| formula | space group | case | functional | calculated lowest direct bandgap [eV] | observed |
|---|---|---|---|---|---|
| copper indium diselenide (CuInSe2) | R3m, No. 160 | (11-20) face, 4.1 Å thick layer | GGA-PBEsol | 1.280 | bulk CuInSe2 (chalcopyrite, I-42d): band gap 1.0 eV (direct) |
| aluminum monoxycarbide (Al2CO) | Ima2, No. 46 | (100) face, 7.9 Å thick layer | LDA | 0.336 | - |